Calculated properties

We ran r2SCAN+rVV10 on Sb2As [C2/m] and found that its unscreened Drude ħω_p is 8.66 eV, its minimum unscreened plasma energy over polarizations is 3.69 eV, its lowest plasmon frequency is 16.42 eV, its plasmonic quality factor −ε1/ε2 at 633 nm is 1.5, its fraction of incident sunlight absorbed by an opaque specimen is 15 % and its daylight transmission at 10 nm thickness is 15 %.

We ran r2SCAN+rVV10 on C30H38N4O6S2 [P-1] and found that its 2p orbital population per C atom (occupied states) is 2.9, its mean energy of the filled carbon 2p states measured from the valence band edge is -5.09 eV, its 1s orbital population per H atom (occupied states) is 0.6, its mean energy of the filled hydrogen 1s states measured from the valence band edge is -6.05 eV, its 2p orbital population per O atom (occupied states) is 4.9 and its mean energy of the filled oxygen 2p states measured from the valence band edge is -3.72 eV.

We ran r2SCAN on LaNi2Al [Pmma] and found that its 5d orbital population per La atom (occupied states) is 2.4, its normalized first moment of the occupied La 5d projected density of states about EF is -2.50 eV, its 4f orbital population per La atom (occupied states) is 0.2, its normalized first moment of the occupied La 4f projected density of states about EF is -1.67 eV, its 3d orbital population per Ni atom (occupied states) is 8.9 and its normalized first moment of the occupied Ni 3d projected density of states about EF is -1.93 eV.

When AgZnAl6 [Amm2] is calculated with r2SCAN, the Ag 4d contribution to N(EF) in states per eV per Ag atom is 0.083, the Zn 3d contribution to N(EF) in states per eV per Zn atom is 0.016 and the Al 3p contribution to N(EF) in states per eV per Al atom is 0.28.

We ran r2SCAN+U on K2CoWO2(PO4)2 [P4_12_12] and found that its electron DOS effective mass is 9.7 m_0, its effective DOS Nc (T = 300 K) is 7.6e+20 cm⁻³, its separation between the lowest conduction band and the next one of the same spin is 0.00 eV, its hole density-of-states effective mass is 16 m_0, its NV (300 K) is 1.7e+21 cm⁻³ and its VB1–VB2 splitting in the spin channel of the VBM is 0.00 eV.

We ran r2SCAN on Sr2Au3AlSn4 [P-4m2] and found that its reflectance at 450 nm is 53 %, its reflectance at 550 nm is 53 %, its reflectance at 633 nm is 53 % and its reflectance at 650 nm is 54 %.

When Rb3K3MnBr8 [R-3m] is calculated with r2SCAN+U+rVV10 shifted to the HSE06 gap, the ordinary refractive index at 589 nm is 1.64 and the index of refraction along c at a wavelength of 589 nm is 1.65.

When Ti2TaMo3 [Cmmm] is calculated with r2SCAN, the elastic modulus c44 is 19.7 GPa, the elastic modulus c55 is 23.7 GPa and the elastic modulus c66 is 49.9 GPa.

We ran r2SCAN+rVV10 on La3SbSe2 [P-3m1] and found that its volume-specific absorption cross-section σ_abs/V of a small sphere in H₂O (400–700 nm) is 15 μm²/μm³ and its volume-specific absorption cross-section σ_abs/V of a small sphere in H₂O (700–1350 nm) is 20 μm²/μm³.

When Ta5Ru6Ga [Immm] is calculated with r2SCAN, the unscreened Drude ħω_p is 3.74 eV, the minimum unscreened plasma energy over polarizations is 2.37 eV, the lowest plasmon frequency is 16.06 eV, the fraction of incident sunlight absorbed by an opaque specimen is 44 %, the daylight transmission at 10 nm thickness is 16 % and the hyperbolic bandwidth is 0.00 eV.

When Hf2TiFe3 [P4/mmm] is calculated with r2SCAN, the absorptive part of the interband relative permittivity at 0.5 eV is 35, the absorptive part of the interband relative permittivity at 0.75 eV is 26, the absorptive part of the interband relative permittivity at 1 eV is 24, the absorptive part of the interband relative permittivity at 1.25 eV is 25, the absorptive part of the interband relative permittivity at 1.5 eV is 25 and the absorptive part of the interband relative permittivity at 2 eV is 22.

We ran r2SCAN on Nb4Co2N [Fd-3m] and found that its magnetic polarization J is 0.36 T and its electron spin polarisation at εF is -74 %.

When PdSi64 [R-3m] is calculated with r2SCAN, the dNN(Si–Si) is 2.32 angstrom and the nearest-neighbour Pd–Si distance is 2.40 angstrom.

When KHC4O4F2 [Pbcm] is calculated with r2SCAN+rVV10, the 2p orbital population per O atom (occupied states) is 4.7, the mean energy of the filled oxygen 2p states measured from the valence band edge is -2.73 eV, the 2p orbital population per F atom (occupied states) is 5.3 and the mean energy of the filled fluorine 2p states measured from the valence band edge is -5.47 eV.

We ran r2SCAN shifted to the HSE06 gap on TmAgS2 [I4_1md] and found that its ordinary refractive index at 589 nm is 2.76 and its index of refraction along c at a wavelength of 589 nm is 2.64.

When Ru2WGa [P4/mmm] is calculated with r2SCAN, the modulus of rigidity (G) is 118 GPa, the modulus of elasticity is 309 GPa, the lateral contraction ratio ν is 0.31, the density ρ is 13.5 g cm⁻³, the hydrostatic bulk modulus is 276 GPa and the universal anisotropy index A^U is 0.82.

When Mg3In13 [Amm2] is calculated with r2SCAN, the mean Mg Bader volume is 8.9 Å³ and the mean In Bader volume is 28.6 Å³.

When Ni6IrPd [P4/mmm] is calculated with r2SCAN, the EFG tensor eigenvalue Vzz for Pd is -0.50 ×10²¹ V/m², the Pd quadrupolar asymmetry parameter ηQ is 0.00, the absolute value of the nuclear quadrupole coupling constant of palladium is 7.91 MHz and the maximum palladium nuclear quadrupole resonance (NQR) frequency is 2.37 MHz.

We ran r2SCAN on La2Cu2Sn [Cmmm] (remark: metallic, and in good metals electrons carry most of the heat) and found that its κe at 300 K (Wiedemann–Franz, PBEsol) is 10 W/m-K, its K/G is 2.80, its longitudinal sound velocity vL is 3.63 km s⁻¹, its vt is 1.79 km s⁻¹, its mean acoustic wave velocity is 2.01 km s⁻¹, its Debye temperature (ΘD) is 206 K and its minimum lattice contribution to the thermal conductivity is 0.48 W/m-K.

We ran r2SCAN on Hf2ZrIrCu2Al3 [Amm2] and found that its DOS at the Fermi level (SOC included) is 0.66 per eV per atom and its cohesive energy with SOC is 5.38 eV/atom.

When HfNiCu [I4mm] is calculated with r2SCAN, the absorptive part of the interband relative permittivity at 0.5 eV is 2.9, the absorptive part of the interband relative permittivity at 0.75 eV is 13, the absorptive part of the interband relative permittivity at 1 eV is 20, the absorptive part of the interband relative permittivity at 1.25 eV is 12, the absorptive part of the interband relative permittivity at 1.5 eV is 8.6 and the absorptive part of the interband relative permittivity at 2 eV is 14.

We ran r2SCAN+U shifted to the HSE06 gap on SrCoF4 [P2_1] and found that its refractive index n (λ → ∞) is 1.50, its high-frequency dielectric constant ε∞ is 2.26, its refractive index at 589 nm is 1.51, its static electronic birefringence is 0.024, its Δn(589 nm) is 0.026 and its Abbe value is 80. Experiment gives SrCoF4 (phase not stated) a refractive index of 1.477 (at 589 nm, least principal value).

We ran r2SCAN+rVV10 on Sc5Bi4Te [I4/m] and found that its cell volume per atom is 26.4 Å3/atom.

When Sr2Ni3P3 [Immm] is calculated with r2SCAN, the real part of the relative permittivity at 633 nm is 1.1 and the imaginary relative permittivity (2nk) at 633 nm is 13.